Formula & Space group & Functional & Bulk modulus [GPa] \\
\hline
Fe$_3$GaN & No. 166 & r²SCAN & 163 \\